DFT results

We ran r2SCAN on tetragonal SiGe9 (I-4m2) and found that its V/N is 22.5 Å3/atom.